Simulation summary

LaPtSiN in P4/nmm by r²SCAN -> interband ε2 averaged over 800–2500 nm 12
Cu2Si2AsP3 in C2 by r²SCAN -> average atomic basin volume of copper from Bader analysis 14.1 Å³, average atomic basin volume of silicon from Bader analysis 10.4 Å³, average atomic basin volume of arsenic from Bader analysis 24.8 Å³, average atomic basin volume of phosphorus from Bader analysis 24.1 Å³